DFT results

1. CaYAs (Pnma): PBE formation energy -0.83 eV/atom
2. Lu2O2S (P-3m1): HSE06 formation energy -3.30 eV/atom
3. LuTc2 intermetallic (P6_3/mmc): r²SCAN formation energy -0.28 eV/atom
4. Sr3AsCl3 (Pm-3m): r2SCAN+rVV10 formation energy -2.39 eV/atom
5. TlMg2Br6 (thallium magnesium bromide) (P-1): r2SCAN+rVV10 formation energy -1.32 eV/atom
6. Sc2Ir5GaB2 (scandium iridium gallium boride) (P4/mbm): r²SCAN formation energy -0.91 eV/atom
7. NiRhZnGa intermetallic (I-4m2): r²SCAN formation energy -0.49 eV/atom
8. C14 Ta2Ni3Si: PBE formation energy -0.47 eV/atom
9. La9Ni2Te8 (lanthanum nickel telluride) (C2/m), no spin: r²SCAN formation energy -1.57 eV/atom
10. Ti5S8 (titanium sulfide) (C2/m): PBE formation energy -1.41 eV/atom
11. Mn2Be3Si (manganese beryllium silicide) (P6_3/mmc): r²SCAN formation energy -0.27 eV/atom
12. K2LiCrF6 (potassium lithium chromium fluoride) (P4/mmm): HSE06 formation energy -3.03 eV/atom